Calculated properties

PET-OMat-S (machine-learned potential) predicts that vanadium substituting for niobium (site 3 of 3) in HfNb₃CN₂ in C2 (1/15 substitution) has a substitution energy E_sub of 0.37 eV.
DFT (r2SCAN) gives the (010) surface of Ti2WMoC4 in C2/m (6.1 Å film) an average nearest-neighbor distance of 2.055 angstrom, a slab thickness between the outermost nuclei of 4.628 angstrom and a closest atom–atom distance of 1.992 angstrom.
DFT (r2SCAN) predicts that ZrTiGe in I4/mmm has a DOS within ~0.4 eV of E_F of 0.923 states/eV per atom.
SevenNet-l3i5 (machine-learned potential) predicts that TlCdAsBr₆ in P312 has an elastic stiffness c44 of 5.31 GPa, a ν_H of 0.316, a longitudinal sound speed in the polycrystalline material of 2.083 km s⁻¹, a polycrystalline transverse sound velocity of 1.080 km s⁻¹ and a Debye temperature derived from elastic moduli of 108.8 K.
DFT (r2SCAN) predicts that the Pd₃CuGa₂(1 0 1) surface in P4/mmm (11.7 Å slab) has a WF of 4.41 eV.
DFT (PBEsol) gives ThCr2Si2-type SrCo2Si2 in I4/mmm a V/N of 15.9 Å3/atom.
PBEsol+DMFT gives MnRu₂As in P4/mmm a largest local d moment surviving at long times in the paramagnet of 3.460 μ_B and a max. d-shell μ_inst of 3.645 μ_B.
DFT (r2SCAN) gives Y₄AsP₂Sb in Cmmm an average distance from P to its 6 nearest neighbors of 2.929 angstrom.
hybrid DFT (HSE06) gives the VCr₃(0 0 1) surface in Cmcm (8.1 Å slab) a calculated electronic band gap of 0.00 eV.
hybrid DFT (HSE06) gives the (010) surface of YGe2NbO6 in Amm2 (6.2 Å film) a calculated smallest valence-to-conduction band gap at the same k-point of 3.994 eV.
DFT-LDA predicts that Ba₆GaBi₂ in P6̄2m has a calculated electronic band gap of 0.00 eV.
DFT-LDA predicts that a sheet of ordered GaSe₀.₅S₀.₅ in R3m (number of layers: 1) has an orientationally averaged effective hole mass (harmonic average) of 3.033 m₀.
hybrid DFT (HSE06) gives Ru₄Al₃B₂ in P4/mmm a DOS within ~0.4 eV of E_F of 0.167 states/eV per atom.
rVV10 gives a neutral Se vacancy (site 3 of 3) in Hf2TaS3Se3 in P3m1 (36-atom cell) a DOS within ~0.4 eV of E_F of 0.415 states/eV per atom.
DFT (PBEsol) gives a neutral carbon interstitial defect (Cᵢ) in IrPd₂Zn₅ in I4/mmm (32-atom simulation cell) a DOS within ~0.4 eV of E_F of 0.289 states/eV per atom.
hybrid DFT (HSE06) predicts that indium substituting for silicon (In_Si) (4-fold site) in Zr₂NiSi₂ in C2/m (1/12 substitution) (remark: doubtful: the average over energy may be far from the value at the Fermi level itself, and can even change the other way) has a DOS within ~0.4 eV of E_F of 0.371 states/eV per atom.
DFT (r2SCAN) predicts that Sc3ZrGa12 in P4/mmm has a DOS within ~0.4 eV of E_F of 0.343 states/eV per atom.
DFT (PBEsol) predicts that the V₁₁Co(0 0 1) surface in Immm (12.3 Å slab) has a DOS within ~0.2 eV of E_F of 1.310 states/eV per atom.
hybrid DFT (HSE06) predicts that the (010) surface of Ag2SiTe3 in Cmc21 (11.4 Å film) has an average nearest-neighbor distance of 2.568 angstrom, a slab thickness between the outermost nuclei of 9.651 angstrom and a closest atom–atom distance of 2.393 angstrom.
hybrid DFT (HSE06) predicts that manganese substituting for cobalt (Mn_Co) in CaCoSi in P4/nmm (1/8 substitution) has a DOS within ~0.4 eV of E_F of 0.391 states/eV per atom.
MACE-MPA-0 (machine-learned potential) gives Ta₅Pt in Cmmm a modulus of rigidity (Hill average) of 61.54 GPa, a Young's modulus (Voigt–Reuss–Hill average) of 169.1 GPa, a ν_H of 0.374, a longitudinal sound speed in the polycrystalline material of 4.231 km s⁻¹, a polycrystalline transverse sound velocity of 1.897 km s⁻¹ and a Debye temperature derived from elastic moduli of 244.0 K.
HSEsol gives MgHfO₃ (magnesium hafnate) in R3̄ a calculated electronic band gap of 6.63 eV.
r2SCAN+rVV10 predicts that Zr₃NbS₈ in R3̄m has a DOS within ~0.4 eV of E_F of 0.331 states/eV per atom.
DFT (PBEsol) predicts that Sn substituting for Bi in K4Na2AsBi in P-6m2 (1 in 4) (remark: doubtful: the moment doesn't fit the electron count, so bands are partly filled on this k-mesh) has a M_tot per cell of 1.25 μ_B and a maximum spin magnetic moment on a single atom of 0.204 μ_B.
r2SCAN+rVV10+SOC predicts that a neutral Ag vacancy in MgPd2Ag in P4/mmm (32-atom cell) has a DOS within ~0.4 eV of E_F of 0.312 states/eV per atom.
r2SCAN+rVV10 predicts that a neutral missing vanadium atom (Va_V) in orthorhombic perovskite ScVO₃ (40-atom simulation cell) has a calculated energy of the lowest unoccupied state relative to the highest occupied state of 0.090 eV.
r2SCAN+D3(BJ)-ATM predicts that a neutral missing rhodium atom (V_Rh) in CaRh₃Ga₂ in P6/mmm (36-atom simulation cell) has a DOS within ~0.4 eV of E_F of 0.516 states/eV per atom.
rVV10 predicts that 1T-titanium ditelluride in P3̄m1 has a DOS within ~0.4 eV of E_F of 0.577 states/eV per atom.
HSE06+D3 gives a sheet of C2N2H5Cl in Cmc21 (3 layers) a vertical distance between the top and bottom atoms of 13.21 angstrom and an average spacing between adjacent layers of 5.192 angstrom.
DFT (PBEsol) gives silver substituting for copper (Ag_Cu) in tetragonal spinel copper(II) chromite (1/4 substitution) a substitution energy E_sub of 1.07 eV.
DFT (r2SCAN) predicts that neutral cobalt on the silicon site (Co_Si) (site 2 of 3) in Co₂WSi₃ in P4̄m2 (24-atom simulation cell) has an average displacement of first-nearest-neighbor atoms away from the defect site of 0.061 angstrom and a maximum change in position of a host atom of 0.068 angstrom.
DFT (r2SCAN) gives Zr₂VCo₃ in R3̄m a bulk modulus B_0 of 187 GPa.